Crystal, System, Functional, Surface energy [J/m2]
L12 AuPd3 (111) surface, 11.3 Å slab, EAM (force field), 1.4